With r2SCAN+U, we obtain for NiPd$_{2}$O$_{3}$ (Pnma) a volume of 12 Å³/atom. With DFT (PBEsol), we obtain for a (107)-oriented tetragonal Ba122 surface (I4/mmm) a surface energy per unit area of 1.0 J/m2.